{"compound": "V5GaGe2", "space_group": "I4/mcm", "method": "PET-MAD-S 1.6 (machine-learned potential)", "volume [Å³ per atom]": 14}
{"compound": "Sc2ZrGa2", "system": "(101) film, about 12 Å thick (on the ordered crystal's own axes), with Al for the outermost Ga", "method": "hybrid DFT (HSE06)", "calculated band gap [eV]": 0.0}
{"compound": "LiMnO4P", "space_group": "Cmcm, #63", "system": "neutral missing P atom, 28 atoms/cell", "method": "DD-r2SCANH", "remark": "not the ground state", "net spin moment of the cell [μB]": 15, "largest spin moment on one atom [μB]": 3.908}
{"compound": "Ge3NiPt2TiZr2", "space_group": "Imm2, #44", "method": "DFT (PBEsol)", "bulk modulus [GPa]": 156}
{"compound": "Cl4Cs2F2Ge", "space_group": "I4/mmm, #139", "system": "(100) slab, 7.0 Å slab", "method": "DFT-LDA", "remark": "doubtful: it includes the strain energy of another functional's geometry", "surface energy [J/m²]": 0.1}
{"compound": "At2Pb", "space_group": "R-3m, #166", "method": "DFT (PBEsol)", "electron effective mass [electron masses]": 0.20}
{"compound": "SnZrCl6", "space_group": "R-3", "method": "hybrid DFT (HSE06)", "calculated widest gap near the Fermi level [eV]": 3.058, "calculated gap between filled and empty levels [eV]": 3.058}
{"compound": "Sc4TiIr5", "space_group": "P4/mmm", "system": "(110) surface, 6.5 Å film", "method": "HSEsol", "calculated band gap [eV]": 0.0}